DFT results

crystal & system & method & remark & result \\
\hline
SiGe (F-43m) with Mn on 3.12% of the Ge sites (7.3×10²⁰ cm⁻³) & ordered alloy, periodic array of neutral dopants, at the undoped r2SCAN lattice, no spin-orbit coupling & LAK on r2SCAN geometries & not checked against measurements; its carriers are neither clearly free nor bound & energy shift of the bottom of the conduction band on doping, with the cores of the host atoms lined up 0.020 eV; CBM spectral weight 82 %; manganese character of the conduction band edge 16 %; minority-minus-majority spin splitting of the conduction band minimum (CBM) -0.165 eV \\
crystalline silicon (Fd-3m) with 7.7×10²⁰ cm⁻³ of magnesium impurities occupying 1.56% of the lattice sites & periodically repeated neutral dopants, lattice constants fixed at the undoped r2SCAN values, no SOC & HSE06 on r2SCAN geometries & not checked against measurements; its carriers are neither clearly free nor bound & energy shift of the bottom of the conduction band on doping, with the cores of the host atoms lined up 0.063 eV; CBM spectral weight 96 %; magnesium character of the conduction band edge 0.6 %; minority-minus-majority spin splitting of the conduction band minimum (CBM) 0.017 eV \\